Calculated properties

wurtzite AlN with Ca on 16.7% of the cation sites and Ta on 8.33% of the cation sites, stress-free, one quasi-random Al36Ca8Ta4N48 cell, single domain / PBEsol (remark: the same calculation in r2SCAN+rVV10 missed its lab check) / 33 component of the piezoelectric strain tensor d 12.4 pm/V / 31 component of the piezoelectric strain tensor d -4.9 pm/V / 15 component of the piezoelectric strain tensor d -5.2 pm/V / film piezoelectric modulus d33,f under substrate clamping, along c 7.65 pm/V
α-cristobalite SiO$_{2}$ (101) with a trimethylsiloxy grafting density of 2.4 nm⁻² and a surface OH density of 2.4 nm⁻², Br atom (bonded to Hf; accepting an H bond from O; one of 4 alike) of intact adsorbed HfBr4, coverage 0.61 per nm² / r²SCAN+rVV10 (remark: one of several forms of this termination) / bond distance R(Br–Hf) 2.55 Å / H···A hydrogen-bond length (accepted from O) 2.55 Å / vertical position with respect to the top non-H surface atom prior to adsorption -1.2 Å